## isolated neutral H–Zr atom pair, lowest electronic state found, classical scattering by the repulsive part of the potential, by centre-of-mass energy
scalar-relativistic MP2 results
remark: not checked against measurements
momentum-transfer cross section at 100 eV: 1.11 Å²
momentum-transfer cross section at 300 eV: 0.501 Å²
momentum-transfer cross section at 1000 eV: 0.165 Å²
momentum-transfer cross section at 3000 eV: 0.0519 Å²

## HfO₂ + 12.5 at.% Nd (cation basis), orthorhombic Pbca, antipolar, with 3.12% of O sites empty to balance the dopant charge, stress-free, one quasi-random Hf28Nd4O62 cell
HSE06 on r²SCAN+rVV10 geometries results
remark: not checked against measurements; the polar phase is strongly distorted
energy above the polar orthorhombic phase (Pca2_1): 0.8 meV per formula unit

## a-HfO₂ (6.7 OH/nm²), tricarbonyl(trimethylenemethane)ruthenium adsorbed on a full inhibitor layer of bis(dimethylamino)dimethylsilane (bound by SiMe2(NMe2)2 + H* → SiC4H12N* + C2H7N; 1.7 per nm²), 1.19 nm² cell
transition-state theory on optB88-vdW//r²SCAN+rVV10 results
remark: not checked against measurements; one patch of a glass that a learned potential made; with estimated vibrations
log10[k_des,mol (s⁻¹)] at 150 °C: 10.5
log10[k_des,mol (s⁻¹)] at 250 °C: 11.9
log10[k_des,mol (s⁻¹)] at 350 °C: 12.8

## Ru(0001) (clean surface), reaction Ru(PhEt)(Et-chd) → Ru(PhEt)* + Et-chd* (Ru(PhEt)(Et-chd) = (1-ethyl-1,4-cyclohexadiene)(ethylbenzene)ruthenium) at a full inhibitor layer of pyridine (bound by pyridine → pyridine*; 2.5 per nm²), 1.57 nm² cell
r²SCAN+rVV10 results
remark: not checked against measurements; from a constrained structure, not a true saddle; the inhibitors move aside, over an unknown barrier
apparent activation energy relative to the separated reactants: 3.99 eV
E_TS − E_IS, with the adsorbed state as initial state (IS): 5.04 eV
change in transition-state energy due to the inhibitor (inhibited − uninhibited, most favorable site on each): 6.10 eV

## one Ru atom adsorbed on two Co monolayers grown pseudomorphically on Cu(111)
PBEsol results
remark: the same calculation in r2SCAN+rVV10 missed its lab check on metal adatoms; the added element's arrangement is assumed
adatom binding energy relative to the free atom (negative = bound): -5.545 eV

## aqueous cleavage of the Sb-O bond of Sb(OH)2-OSb(OH)2 (a cluster model of the native oxide of a III-V compound of Sb) by F⁻, 3 further explicit waters, etchant at 1 mol/L, associative path
ωB97M-V/C-PCM//B3LYP-D4 results
remark: this method missed its lab check
activation free energy at 25 °C (largest rise from the reactants or any earlier minimum): 43.7 kJ mol⁻¹
log10 of the Eyring rate constant per bond (s⁻¹) at 25 °C and 1 M etchant: 5.1

## decomposition of chemisorbed or physisorbed Al(CH₃)₂F to surface-bound Al(CH₃)₂ and F on Al/Rh-terminated RhAl(110)
rev-vdW-DF2 results
Al–F distance in the transition state, breaking bond: 3.19 angstrom
rigid-slab imaginary frequency at the first-order saddle point, given as a positive number: 47 1/cm
net Bader charge on the adsorbate in the activated complex: -0.29 e
change in forward activation energy on including zero-point energy: -0.06 eV

## InGaZnO₄ in a low-density amorphous state at 5.53 g/cm³, In atom (bonded to 4 O; 3.28 Å from the defect) at an O vacancy holding one H (charge +1; as H on metal; the missing O was bonded to 1 In, 1 Ga and 2 Zn; nearest metals Ga at 1.9 Å, Zn at 2.0 Å, In at 2.3 Å, Zn at 2.6 Å and Ga at 3.5 Å)
r²SCAN results
remark: not checked against measurements; a learned potential made the glass; without the cell's charged background, about 0.2 eV higher per unit of positive charge; with the core hole its sign may differ
In 1s binding energy shift without final-state effects, relative to the In average in the defect-free film: 0.21 eV
defect-induced initial-state shift in the In 1s binding energy of the same atom: 0.07 eV

## missing O atom near the interface of amorphous HfO₂ with amorphous In₂O₃, 2.4 Å into the amorphous In2O3 from interface 1, total charge +1, reaction: H in the O vacancy → the vacancy + H on a nearby anion
r²SCAN + transition-state theory with a kT/h prefactor results
remark: one path at one site in one model; not checked against measurements
log10(k_forward [s⁻¹]), ZPE included, at 125 °C: -4.1
log10(k_forward [s⁻¹]), ZPE included, at 400 °C: 3.1

## gas-phase dissociative electron attachment e⁻ + SiMeCl3 → SiCl3⁻ + CH3
PBE0-D3(BJ)//ωB97X-D3(BJ) results
remark: not checked against measurements
thermochemical onset at 0 K: 1.07 eV

## wurtzite Ga₀.₇₅Sc₀.₂₅N doped with 33.3% Al on the cation sites, stress-free, one quasi-random Ga20Al16Sc12N48 cell, lowest unconstrained path found for polarization reversal in 48 formula units
LDA results
remark: not checked against measurements
energy barrier to polarisation reversal, ΔE_b: 84.3 meV per formula unit

## a-SiO₂ (4.1 OH/nm²), C atom (in C4H12NSi; bonded to 3 H and N; one of 2 alike) of the adsorbed product of the step O-H* + SiMe2(NMe2)2 → O-SiMe2(NMe2)* + HNMe2, coverage 0.69 per nm²
r²SCAN+rVV10 results
remark: one small patch, and a learned potential made the glass; the surface is metastable, as it has a lower form; the product may have lower forms
C-H bond length (min): 1.09 angstrom
d_max(C–H): 1.10 angstrom
bonded C–N distance: 1.47 angstrom
perpendicular height above the outermost heavy atom of the adsorbate-free substrate: -0.7 angstrom